| crystal | system | theory | remark | Zr 3d5/2 core-level shift with respect to the substrate line [eV] | initial-state contribution to the substrate-referenced zirconium 3d5/2 binding-energy shift [eV] | final-state component of the Zr 3d5/2 CLS (referenced to the substrate line) [eV] |
|---|---|---|---|---|---|---|
| bare monoclinic ZrO2(-111) | surface Zr atom (bonded to 6 O, and to Cl of the adsorbate; 0.9 Å below the adsorbate-free surface's top heavy atom) beside the adsorbed product of the step MoO2Cl2 → MoO2Cl* + Cl*, coverage 0.75 per nm² | r2SCAN ΔSCF on r2SCAN+rVV10 geometries | its lab check passed, but had no case like this; the product may have lower forms; less sure for a transition metal in a compound | 0.39 | 0.41 | -0.02 |